{"formula": "monoclinic Mg3Sc2Co2", "sg": "C2/m, no. 12", "case": "-1.6% uniaxial strain parallel to [001]", "xc": "r²SCAN", "largest Mg–ligand distance in the first coordination shell [Å]": 3.344, "mean ε_trans [%]": 0.531}
{"formula": "trigonal BaAl2Hf2O8", "sg": "P-3, no. 147", "case": "lattice fixed to that of BaAl2Ti2O8", "xc": "HSEsol", "calculated E_g [eV]": 5.7}
{"formula": "monoclinic PdPt4", "sg": "C2/m, no. 12", "case": "at p = 12 GPa", "xc": "HSE06", "DOS within ~0.2 eV of E_F [states/eV per atom]": 1.206}
{"formula": "trigonal ScSiSe3", "sg": "P-31m, no. 162", "xc": "rVV10", "bulk modulus K [GPa]": 32}